DFT results

Compound, Symmetry, System, Theory, Remark, Result
hexagonal Zr4GeC2P, #187, -, DFT-PBEsol, -, "near-Fermi-level density of states (DOS, window half-width ≈ 0.2 eV) 0.346 states/eV per atom; Hill-averaged shear modulus GH 106.3 GPa; E_VRH 262.9 GPa; C11 285.8 GPa; C12 90.56 GPa; C13 112.2 GPa"
monoclinic ordered LaSn0.25Ge0.75, #8, -, DFT-r2SCAN, -, "near-Fermi-level density of states (DOS, window half-width ≈ 0.2 eV) 0.760 states/eV per atom"
tetragonal TiNbRu, #107, -, mBEEF, -, "near-Fermi-level density of states (DOS, window half-width ≈ 0.2 eV) 0.381 states/eV per atom; average Fermi velocity 5.946 10⁵ m/s"
hexagonal Cu3Al, #194, -, MS-B86bl, -, "near-Fermi-level density of states (DOS, window half-width ≈ 0.2 eV) 0.300 states/eV per atom"
ZnMnP, P4/nmm, -, DFT (LDA), doubtful: it relaxed to a cell whose proportions differ from the given one's by over 8%, "near-Fermi-level density of states (DOS, window half-width ≈ 0.2 eV) 0.674 states/eV per atom; spin polarization near the Fermi level -10.99 %; maximum site-projected spin moment 0.280 Bohr magnetons"
AuInPd2, Pmm2, -, DFT-r2SCAN, -, "near-Fermi-level density of states (DOS, window half-width ≈ 0.2 eV) 0.346 states/eV per atom; average Fermi velocity 7.378 10⁵ m/s; isotropically averaged Drude plasma energy 6.129 eV; product of resistivity and electron mean free path, averaged over directions 11.80 10⁻¹⁶ Ω m²"
rhombohedral YNiCuZn, #160, -, DFT (LDA), -, "near-Fermi-level density of states (DOS, window half-width ≈ 0.2 eV) 0.571 states/eV per atom; average Fermi velocity 5.102 10⁵ m/s"
tetragonal Ti3C2N, #139, using the Zr3C2N cell parameters, DFT-PBEsol, -, "near-Fermi-level density of states (DOS, window half-width ≈ 0.2 eV) 0.362 states/eV per atom"
monoclinic NbW4Mo, #12, "ε = +3% along [010], all other strain components zero", DFT-r2SCAN, -, "near-Fermi-level density of states (DOS, window half-width ≈ 0.2 eV) 0.379 states/eV per atom; strain energy 19.70 meV per atom; axial stress under uniaxial loading (tensile positive) 12.52 GPa"
NiAlSb, F-43m, -, SCAN, -, "near-Fermi-level density of states (DOS, window half-width ≈ 0.2 eV) 0.263 states/eV per atom; average Fermi velocity 7.092 10⁵ m/s"
tetragonal Nb3Au2, #139, "+2.4% biaxial strain parallel to (001), zero out-of-plane strain", r²SCAN+rVV10, -, "near-Fermi-level density of states (DOS, window half-width ≈ 0.2 eV) 0.660 states/eV per atom"
L12 LaSn3, #221, -, SG4, doubtful, "near-Fermi-level density of states (DOS, window half-width ≈ 0.2 eV) 0.574 states/eV per atom"
hexagonal VMoS2Se2, #187, -, DFT-PBEsol, -, "near-Fermi-level density of states (DOS, window half-width ≈ 0.2 eV) 0.441 states/eV per atom; spin polarization near the Fermi level -39.94 %; maximum site-projected spin moment 0.695 Bohr magnetons"
tetragonal ZnV2Ga4, #139, -, PBEsol+SOC, -, "near-Fermi-level density of states (DOS, window half-width ≈ 0.2 eV) 0.487 states/eV per atom"
tetragonal BaPtCd3, #107, using the BaPtIn3 cell parameters, DFT (LDA), -, "near-Fermi-level density of states (DOS, window half-width ≈ 0.2 eV) 0.512 states/eV per atom"
tetragonal AgIrZn2, #119, -, WC, -, "near-Fermi-level density of states (DOS, window half-width ≈ 0.2 eV) 0.452 states/eV per atom; average Fermi velocity 5.823 10⁵ m/s"
trigonal SnHgBe2Te4, #156, -, DFT-r2SCAN, -, "near-Fermi-level density of states (DOS, window half-width ≈ 0.2 eV) 0.312 states/eV per atom"
orthorhombic WRu2Cu, #47, -, optB88-vdW, -, "near-Fermi-level density of states (DOS, window half-width ≈ 0.2 eV) 0.563 states/eV per atom; average Fermi velocity 3.615 10⁵ m/s"
tetragonal YRu2GeSi, #107, under biaxial strain of +1% in the (001) plane, HSE12+SOC, "doubtful: the average over energy may be far from the value at the Fermi level itself, and can even change the other way", "near-Fermi-level density of states (DOS, window half-width ≈ 0.2 eV) 0.320 states/eV per atom"
tetragonal FeIn, #123, -, DFT (LDA), -, "near-Fermi-level density of states (DOS, window half-width ≈ 0.2 eV) 1.423 states/eV per atom; average Fermi velocity 2.811 10⁵ m/s; spin polarization near the Fermi level -63.27 %; maximum site-projected spin moment 1.891 Bohr magnetons"
trigonal Nb3Ti2Mo4, #164, -, MS-PBEl, doubtful, "near-Fermi-level density of states (DOS, window half-width ≈ 0.2 eV) 1.020 states/eV per atom"
Sc3Ni2Zn, P4/mmm, -, DFT-r2SCAN, doubtful, "near-Fermi-level density of states (DOS, window half-width ≈ 0.2 eV) 0.650 states/eV per atom"
CaZn2GaSi, I4mm, on the lattice of SrZn2GaSi, LDA (VWN), -, "near-Fermi-level density of states (DOS, window half-width ≈ 0.2 eV) 0.234 states/eV per atom"
cubic ordered Hf0.5Ti0.5Ru, #225, -, DFT (LDA), -, "near-Fermi-level density of states (DOS, window half-width ≈ 0.2 eV) 0.228 states/eV per atom"
hexagonal Hf3CN2, #189, using the Nb3CN2 cell parameters, TM, -, "near-Fermi-level density of states (DOS, window half-width ≈ 0.2 eV) 0.626 states/eV per atom"
Sr2AgCd, Amm2, on the lattice of Sr2AgZn, DFT-PBEsol, -, "near-Fermi-level density of states (DOS, window half-width ≈ 0.2 eV) 0.652 states/eV per atom; average Fermi velocity 4.243 10⁵ m/s"
tetragonal Sc2Zn, #139, using the Hf2Zn cell parameters, DFT-HSE06, -, "near-Fermi-level density of states (DOS, window half-width ≈ 0.2 eV) 0.596 states/eV per atom; average Fermi velocity 3.065 10⁵ m/s"
rhombohedral ordered CdS0.25Se0.5Te0.25, #160, -, optB88-vdW, -, "near-Fermi-level density of states (DOS, window half-width ≈ 0.2 eV) 0.200 states/eV per atom"
orthorhombic MgRhZn, #38, under biaxial strain of +3% in the (100) plane, r²SCAN+rVV10, -, "near-Fermi-level density of states (DOS, window half-width ≈ 0.2 eV) 0.246 states/eV per atom"
orthorhombic Sc2ZrSe4, #65, -, MS1, -, "near-Fermi-level density of states (DOS, window half-width ≈ 0.2 eV) 0.508 states/eV per atom"
TaZrCN, Pmm2, on the lattice of HfZrCN, DFT-r2SCAN, -, "near-Fermi-level density of states (DOS, window half-width ≈ 0.2 eV) 0.225 states/eV per atom"
tetragonal MoPtZn, #99, -, DFT-r2SCAN, -, "near-Fermi-level density of states (DOS, window half-width ≈ 0.2 eV) 0.562 states/eV per atom; isotropically averaged Drude plasma energy 5.344 eV; in-plane Drude plasma frequency 5.759 eV; ωp ∥ c 4.396 eV; product of resistivity and electron mean free path, averaged over directions 10.92 10⁻¹⁶ Ω m²; ρ0λ within the basal plane 9.346 10⁻¹⁶ Ω m²"